First-principles data

Task: estimate the DFT-HSE06 result for Mn substituting for Sn in La5Sn3O in P63/mcm (1 in 12) (remark: doubtful).
Answer: substitution energy 2.82 eV

Task: estimate the r2SCAN+D3(BJ) result for Cd substituting for Al in CaGa3Al in I4mm (1 in 9).
Answer: substitution energy 0.17 eV

Task: estimate the PET-OMAD-S (machine-learned potential) result for a Zr atom occupying a vanadium lattice site in L10 VRh (1/16 substitution).
Answer: substitution energy -0.47 eV

Task: estimate the mBEEF result for a Si atom occupying a C lattice site (site 2 of 2) in TiNbC in R3m, #160 (1/8 substitution) (remark: doubtful: it includes the strain energy of another functional's geometry).
Answer: substitution energy 3.11 eV

Task: estimate the DFT-HSE06 result for Cd substituting for Si in A15 Nb3Si in Pm-3n (1 in 8).
Answer: substitution energy 2.48 eV

Task: estimate the SevenNet-l3i5 (machine-learned potential) result for a Co atom occupying a Cu lattice site in CuAu-ordered copper aluminum sulfide (1/16 substitution).
Answer: substitution energy 0.81 eV

Q: What does PET-OMAD-S (machine-learned potential) give for a Nb atom occupying a Zr lattice site in ScZrRh2 in Fm-3m, #225 (1/8 substitution)?
A: The substitution energy is 1.28 eV.

Q: What does rVV10 give for an Ir atom occupying a Pt lattice site in 1T-platinum(IV) selenide (1/18 substitution)?
A: The substitution energy is 0.05 eV.

Q: What does AM05 give for an Y atom occupying a La lattice site in orthorhombic lanthanum indium oxide (1/8 substitution) (remark: doubtful: it includes the strain energy of another functional's geometry)?
A: The substitution energy is 0.02 eV.

Q: What does r2SCAN+SOC give for a Zr atom occupying an Au lattice site in L12 AuCu3 in Pm-3m, #221 (1/8 substitution)?
A: The substitution energy is 0.35 eV.

Task: estimate the rev-vdW-DF2 result for Hf substituting for Ca in CaAgGe2 in Pnma (1 in 8) (remark: doubtful: it includes the strain energy of another functional's geometry).
Answer: substitution energy 1.56 eV

Task: estimate the DFT-HSE06 result for La substituting for Sr (next to 12 Al, 1 Ca and 3 Sr) in Sr3CaAl8 in Cm (1 in 9).
Answer: substitution energy -0.88 eV

Task: estimate the DFT-PBEsol result for a P atom occupying a Te lattice site in RhGeTe in Pbca, #61 (1/8 substitution) (remark: doubtful).
Answer: substitution energy 0.86 eV

Q: What does DFT-PBEsol give for a Zn atom occupying an In lattice site (9-fold site) in Y3PtIn5 in P31m, #157 (1/15 substitution)?
A: The substitution energy is 0.11 eV.

Task: estimate the DFT-PBEsol result for a Re atom occupying a Sr lattice site (8-fold site) in strontium hafnium oxide in Cmcm, #63 (1/8 substitution) (remark: doubtful: the cell's symmetry or starting geometry may have kept it from a lower structure).
Answer: substitution energy 9.66 eV

Q: What does rVV10 give for an Ir atom occupying a Ge lattice site in Ge2As2Te5 in P-3m1, #164 (1/8 substitution)?
A: The substitution energy is 0.69 eV.